Simulation summary

Crystal	System	Theory	Remark	Zn 2p3/2 chemical shift referenced to the substrate's own Zn 2p3/2 line [eV]
hydroxylated wurtzite ZnO(0001), with 5.6 bridging OH per nm²	surface Zn atom (bonded to 3 O, and to N of the adsorbate; 1.3 Å below the adsorbate-free surface's top heavy atom) beside reacted trisilylamine (split into H8NSi3 (on O and Zn) and H (on Zn)), coverage 0.92 per nm²	PBEsol ΔSCF on r2SCAN+rVV10 geometries	its lab check passed, but had no case like this; the slab has an unscreened polarization field; the slab's own field lowers the top's lines by roughly 0.2 eV against the substrate's; other products may be lower	0.37